DFT results

With py-sc-fermi, on r²SCAN's energies with HSE06's band edges, we obtain for tetragonal NdZnSbO (P4/nmm) an EF − EV at 300 K of -0.09 eV and a log₁₀ of the hole density p (cm⁻³) at 300 K of 20.8. Calculations on Pb2ZrTiO6 (P4mm) with py-sc-fermi, on r²SCAN's energies with HSE06's band edges yield an EF − EV at 300 K of 0.88 eV, a log₁₀ of the hole density p (cm⁻³) at 300 K of 4.7 and a log₁₀(incorporated acceptor concentration/cm⁻³) of 19.8. Calculations on tetragonal TiSn2O6 (P4_2/mnm) with py-sc-fermi, on r²SCAN's energies with HSE06's band edges yield an EF − EV at 300 K of 0.94 eV, a log₁₀ of the hole density p (cm⁻³) at 300 K of 4.0 and a log₁₀(incorporated acceptor concentration/cm⁻³) of 17.8.